DFT results

Compound	Symmetry	Case	Functional	Remark	Result
indium gallium zinc oxide (InGaZnO4)	P2/m, no. 10	N_O, Ga and Zn ordered in rows, charge +1, spin 1, on the O site with 2 Ga and 2 Zn at a mean 1.99 Å, about Cs symmetry, nucleus: In with 6 O at 2.14 to 2.21 Å, 4.59 Å from the atom with the most spin, mean of 2 alike	r2SCAN on HSE06 geometries	this charge is never the stable one	quadrupolar coupling constant CQ of ¹¹⁵In 137 MHz; spin-up minus spin-down electron count in the atom's Voronoi cell 0.000 electrons
bixbyite indium sesquioxide	-	(V_In + Ti_In) complex, charge -1, spin 1/2, on the In site with 6 O at a mean 2.18 Å and the In site with 6 O at a mean 2.19 Å, about C1 symmetry, nucleus: In with 6 O at 2.13 to 2.23 Å, 4.7 Å from the atom with the most spin	DD-PBE0 on HSE06 geometries	this charge is never the stable one; the sign means little, as η is near 1	quadrupolar coupling constant CQ of ¹¹⁵In -111 MHz